Simulation summary

| crystal | symmetry | case | functional | remark | result |
|---|---|---|---|---|---|
| zinc-blende GaAs | F-43m | vacancy of Ga, in its lowest form at each charge | DD-r²SCAN | - | P_min (q = -2, EF at VBM), lowest principal value of the elastic dipole tensor Pij (P > 0 for expansion) -9.8 eV; second-largest principal value of the elastic dipole tensor Pij at q = -2 with the Fermi level at the valence band edge (positive sign for expansion) -3.8 eV; highest principal component of the elastic dipole tensor, P_max (charge state -2, Fermi level at the valence band maximum, positive for expansion of the host) -3.8 eV |
| rutile GeO2 | P42/mnm | Mo on Ge's site, in its lowest form at each charge | DD-r²SCAN | the supercell may bias an open shell's anisotropy; not checked against measurements | lowest eigenvalue of the elastic dipole tensor in charge state 0 (positive for lattice expansion) 8.7 eV; intermediate principal elastic dipole component, charge 0 (sign convention: positive = expansive) 11.9 eV; largest principal value of the elastic dipole tensor in charge state 0 (positive for lattice expansion) 17.7 eV |
| hexagonal lanthanum oxide | No. 164 | yttrium–vacancy complex (Y_{La}–V_{La}), at the energy minimum of the migration path | HSE06 hybrid DFT | a rival form or path lies close; not checked against measurements | P_min (q = -3, EF at VBM), lowest principal value of the elastic dipole tensor Pij (P > 0 for expansion) 2.2 eV; second-largest principal value of the elastic dipole tensor Pij at q = -3 with the Fermi level at the valence band edge (positive sign for expansion) 6.0 eV; highest principal component of the elastic dipole tensor, P_max (charge state -3, Fermi level at the valence band maximum, positive for expansion of the host) 7.4 eV |
| 4H-silicon carbide | - | chlorine–fluorine complex (Cl_{C}–F_{i}), ground-state configuration in each charge state | HSE06 hybrid DFT | not checked against measurements | lowest eigenvalue of the elastic dipole tensor in charge state 0 (positive for lattice expansion) 23.6 eV; intermediate principal elastic dipole component, charge 0 (sign convention: positive = expansive) 28.5 eV; largest principal value of the elastic dipole tensor in charge state 0 (positive for lattice expansion) 33.5 eV |
| ferroelectric orthorhombic hafnium oxide | - | titanium–vacancy complex (Ti_{Hf}–V_{Hf}), ground-state configuration in each charge state | r2SCAN meta-GGA | not checked against measurements | P_min (q = -2, EF at VBM), lowest principal value of the elastic dipole tensor Pij (P > 0 for expansion) -7.4 eV; second-largest principal value of the elastic dipole tensor Pij at q = -2 with the Fermi level at the valence band edge (positive sign for expansion) 4.5 eV; highest principal component of the elastic dipole tensor, P_max (charge state -2, Fermi level at the valence band maximum, positive for expansion of the host) 13.6 eV |
| alpha-Al2O3 | R-3c | N on O's site next to a vacancy of O, in the lowest form on its migration path | r2SCAN meta-GGA | a rival form or path lies close; a doubtful electronic state; not checked against measurements | P_min (q = -1, EF at VBM), lowest principal value of the elastic dipole tensor Pij (P > 0 for expansion) -3.0 eV; second-largest principal value of the elastic dipole tensor Pij at q = -1 with the Fermi level at the valence band edge (positive sign for expansion) 3.2 eV; highest principal component of the elastic dipole tensor, P_max (charge state -1, Fermi level at the valence band maximum, positive for expansion of the host) 8.5 eV |
| beta-Ga2O3 | C2/m | Os on Ga's site, in its lowest form at each charge | DD-r²SCAN | the supercell may bias an open shell's anisotropy; not checked against measurements | lowest eigenvalue of the elastic dipole tensor in charge state 0 (positive for lattice expansion) 3.6 eV; intermediate principal elastic dipole component, charge 0 (sign convention: positive = expansive) 6.0 eV; largest principal value of the elastic dipole tensor in charge state 0 (positive for lattice expansion) 8.2 eV |
| rhombohedral lanthanum aluminate | - | lanthanum–oxygen divacancy (V_{La}–V_{O}), ground-state configuration in each charge state | DD-r²SCAN | rough, as the host's stress is far from linear; not checked against measurements | P_min (q = -1, EF at VBM), lowest principal value of the elastic dipole tensor Pij (P > 0 for expansion) -6.5 eV; second-largest principal value of the elastic dipole tensor Pij at q = -1 with the Fermi level at the valence band edge (positive sign for expansion) 0.1 eV; highest principal component of the elastic dipole tensor, P_max (charge state -1, Fermi level at the valence band maximum, positive for expansion of the host) 3.1 eV |
| wurtzite gallium nitride | - | boron–fluorine complex (B_{Ga}–F_{i}), ground-state configuration in each charge state | DD-r²SCAN | not checked against measurements | lowest eigenvalue of the elastic dipole tensor in charge state 0 (positive for lattice expansion) -9.5 eV; intermediate principal elastic dipole component, charge 0 (sign convention: positive = expansive) -6.5 eV; largest principal value of the elastic dipole tensor in charge state 0 (positive for lattice expansion) 19.1 eV |
| zinc-blende gallium phosphide | No. 216 | chlorine-on-phosphorus substitution (Cl_{P}), ground-state configuration in each charge state | HSE06 hybrid DFT | not checked against measurements | lowest eigenvalue of the elastic dipole tensor in charge state 0 (positive for lattice expansion) -7.8 eV; intermediate principal elastic dipole component, charge 0 (sign convention: positive = expansive) 5.4 eV; largest principal value of the elastic dipole tensor in charge state 0 (positive for lattice expansion) 10.4 eV |
| anatase (titanium dioxide) | - | aluminum–fluorine complex (Al_{Ti}–F_{O}), ground-state configuration in each charge state | r2SCAN meta-GGA | not checked against measurements | lowest eigenvalue of the elastic dipole tensor in charge state 0 (positive for lattice expansion) -4.0 eV; intermediate principal elastic dipole component, charge 0 (sign convention: positive = expansive) -3.2 eV; largest principal value of the elastic dipole tensor in charge state 0 (positive for lattice expansion) -3.0 eV |
| zinc-blende SiGe | - | boron–oxygen complex (B_{Si}–O_{i}), ordered alloy, lowest-energy configuration for each charge state | HSE06 hybrid DFT | not checked against measurements | P_min (q = -1, EF at VBM), lowest principal value of the elastic dipole tensor Pij (P > 0 for expansion) -7.3 eV; second-largest principal value of the elastic dipole tensor Pij at q = -1 with the Fermi level at the valence band edge (positive sign for expansion) -7.1 eV; highest principal component of the elastic dipole tensor, P_max (charge state -1, Fermi level at the valence band maximum, positive for expansion of the host) 7.0 eV |